| crystal | symmetry | theory | volume [Å³ per atom] |
|---|---|---|---|
| SrAu2Ga2Sn | P-3m1 | DFT-r2SCAN | 22.6 |
| Zr2TiGaC | Cmcm | DFT-PBEsol | 16.2 |
| SrPtTe | Cmcm | DFT-HSE06 | 26.4 |
| ZrF (zirconium(I) fluoride) | P42/mmc | DFT-r2SCAN | 16.2 |
| RhPtGe | F-43m | r2SCAN+SOC | 15.8 |
| La2AgAuGa4 | Amm2 | DFT-PBEsol | 20.4 |
| Al2Ga3P4As | Cm | DFT-r2SCAN | 20.8 |
| MnFe5Ni | I4mm | MEAM (force field) | 11.8 |